Simulation summary

We ran r²SCAN on Zr6AlN [R-3] and found that its DOS at EF is 0.87 per eV per atom.
When tetragonal AgTe3 [I4/mmm] is calculated with r2SCAN+rVV10, the theoretical VBM–CBM gap is 0.00 eV. As measured, AgTe3 (phase not stated) has a band gap of 0 eV (a metal, no gap).
We ran r²SCAN on monoclinic La4CoPt [C2/c] and found that its zz component of the Co electric-field-gradient tensor in its principal axis system is 14.9 ×10²¹ V/m², its electric field gradient asymmetry η at the cobalt nucleus is 0.22, its magnitude of the Co quadrupole coupling constant is 151 MHz and its frequency of the uppermost Co NQR line is 32.2 MHz.
When orthorhombic La3NiGa10 [Pmmm] is calculated with r²SCAN, the real part ε1 of the complex permittivity for 633 nm light is 1.8 and the imaginary part of the dielectric function at 633 nm is 24.
When rhombohedral Li4Dy3BiS8 [R-3m] is calculated with r²SCAN, the average volume per atom is 20.7 Å³/atom.
We ran r²SCAN on Rb2GeO2S [P-1] and found that its zz component of the Ge electric-field-gradient tensor in its principal axis system is -12.2 ×10²¹ V/m², its electric field gradient asymmetry η at the germanium nucleus is 0.99, its magnitude of the Ge quadrupole coupling constant is 57.7 MHz, its frequency of the uppermost Ge NQR line is 8.80 MHz, its zz component of the S electric-field-gradient tensor in its principal axis system is 15.6 ×10²¹ V/m² and its electric field gradient asymmetry η at the sulfur nucleus is 0.24.
We ran r2SCAN+rVV10 on AuBiSb [P213] and found that its zz component of the Bi electric-field-gradient tensor in its principal axis system is -5.11 ×10²¹ V/m², its electric field gradient asymmetry η at the bismuth nucleus is 0.00, its magnitude of the Bi quadrupole coupling constant is 52.1 MHz, its frequency of the uppermost Bi NQR line is 8.69 MHz, its zz component of the Sb electric-field-gradient tensor in its principal axis system is -3.98 ×10²¹ V/m² and its electric field gradient asymmetry η at the antimony nucleus is 0.00.
When cubic ordered W0.375Mo0.625 [Im-3m] is calculated with r²SCAN, the nearest-neighbour Mo–Mo distance is 2.73 Å and the W–Mo nearest-neighbor distance is 2.73 Å.
We ran HSE06 on TlCuPuSe3 [Cmcm] and found that its theoretical minimum direct energy gap is 1.14 eV.
We ran r2SCAN+U on triclinic Mn3Sn(PO4)6 [P1] and found that its theoretical VBM–CBM gap is 0.17 eV.
When monoclinic C14H16O3 [P21/m] is calculated with r2SCAN+rVV10 (remark: elastically unstable), the elastic constant C46 is -2.0 GPa.
When triclinic C10H4O2S4 [P-1] is calculated with r2SCAN+rVV10, the formation energy per atom is -0.06 eV per atom.